{"formula": "SrPd2Ge", "sg": "Pmmn", "xc": "r2SCAN", "ε2 at 3 eV excluding the intraband (Drude) term": 6.6, "ε2 at 5 eV excluding the intraband (Drude) term": 6.4}
{"formula": "CaSc2S3", "sg": "P-3m1", "xc": "r2SCAN", "ε2 at 0.5 eV excluding the intraband (Drude) term": 11, "ε2 at 0.75 eV excluding the intraband (Drude) term": 2.6, "ε2 at 1 eV excluding the intraband (Drude) term": 6.0, "ε2 at 1.25 eV excluding the intraband (Drude) term": 38, "ε2 at 1.5 eV excluding the intraband (Drude) term": 12, "ε2 at 2 eV excluding the intraband (Drude) term": 2.8}
{"formula": "Nb4NiAs", "sg": "P4/mcc, #124", "xc": "r2SCAN", "ε2 at 3 eV excluding the intraband (Drude) term": 20, "ε2 at 5 eV excluding the intraband (Drude) term": 11}
{"formula": "Zr3NiRhPtAl3", "sg": "P-6, #174", "xc": "r2SCAN", "ε2 at 3 eV excluding the intraband (Drude) term": 15, "ε2 at 5 eV excluding the intraband (Drude) term": 10}